First-principles data

When monoclinic Y3Zr2TaN6 [C2/m] is calculated with r2SCAN, the colour parameter L* is 87, the redness (a*) is -8, the b* coordinate in CIELAB colour space is 68 and the CIELAB chroma C* is 68.
We ran r2SCAN on hexagonal ordered ZrSb0.5As0.5 [P6_3/mmc] and found that its colour parameter L* is 74, its redness (a*) is 0.00, its b* coordinate in CIELAB colour space is 0.00 and its CIELAB chroma C* is 0.00.
We ran r²SCAN+rVV10 on monoclinic SrSn6Bi2 [C2/m] and found that its colour parameter L* is 86, its redness (a*) is 1, its b* coordinate in CIELAB colour space is 0.00 and its CIELAB chroma C* is 1.
When monoclinic Mg2PdAu6 [C2/m] is calculated with r2SCAN, the colour parameter L* is 85, the redness (a*) is 1, the b* coordinate in CIELAB colour space is 13 and the CIELAB chroma C* is 13.
When trigonal K3Na2AlF9 [P-3m1] is calculated with r2SCAN, the colour parameter L* is 11, the redness (a*) is -1, the b* coordinate in CIELAB colour space is -5 and the CIELAB chroma C* is 5.
We ran r2SCAN on tetragonal V5Cr4Co [P4/mmm] and found that its colour parameter L* is 80, its redness (a*) is 0.00, its b* coordinate in CIELAB colour space is -2 and its CIELAB chroma C* is 2.
When GeTe [R-3m] is calculated with r²SCAN+rVV10, the colour parameter L* is 76, the redness (a*) is 0.00, the b* coordinate in CIELAB colour space is -5 and the CIELAB chroma C* is 5.
We ran r²SCAN+rVV10 on Sr2Al2Br [R-3m] and found that its colour parameter L* is 73, its redness (a*) is 0.00, its b* coordinate in CIELAB colour space is 10 and its CIELAB chroma C* is 10.
We ran r2SCAN on monoclinic MgPdZnGa2 [P2_1/m] and found that its colour parameter L* is 83, its redness (a*) is 3, its b* coordinate in CIELAB colour space is -3 and its CIELAB chroma C* is 4.
We ran r2SCAN on orthorhombic CaYAuSi3 [Fmmm] and found that its colour parameter L* is 74, its redness (a*) is -4, its b* coordinate in CIELAB colour space is 1 and its CIELAB chroma C* is 5.
When Y2RhIrGa2 [Pmc21] is calculated with r2SCAN, the colour parameter L* is 76, the redness (a*) is -1, the b* coordinate in CIELAB colour space is 2 and the CIELAB chroma C* is 2.
When hexagonal CaRh6As4 [P-6m2] is calculated with r2SCAN, the colour parameter L* is 77, the redness (a*) is -2, the b* coordinate in CIELAB colour space is -1 and the CIELAB chroma C* is 2.